{"formula": "2×1-reconstructed (100) face of silicon with each row consisting of identically oriented NH2–Si–Si–H dimers", "case": "band of the bend of SiH bonded to three Si (6 modes per cell) at the reacting site before the step N-H* + HfCl4 → N-HfCl3* + HCl, A_cell = 1.2 nm²", "xc": "r2SCAN+rVV10", "remark": "not checked against measurements; this method's intensities are noisy on Si and Ge, and weak ones by twofold or more", "IR intensity per cell with the field normal to the surface [km/mol]": 1.0}
{"formula": "α-cristobalite SiO2(101) with 4.9 single silanols per nm²", "case": "band of the Si-O stretch of OH bonded to Si (mixed with the motion of the slab's own bonds; the lower in wavenumber of 2 such; one mode per cell) at the reacting site after the step O-H* + SiMe2(NMe2)2 → O-SiMe2(NMe2)* + HNMe2, 1.6 nm² cell", "xc": "PBEsol", "remark": "not checked against measurements; the product may have lower forms; rough, from few k-points", "IR intensity per cell summed over both in-plane directions [km/mol]": 200}